DFT results

Calculations on the (112) antiphase boundary in cubic SiC [No. 216] (after in-plane rigid-body translation from the ideal structure, average of two inequivalent boundaries) with HSE06 on r2SCAN geometries (remark: not checked against measurements; the two boundaries charge each other, so it depends on their spacing) yield a fault energy of 2731 mJ/m².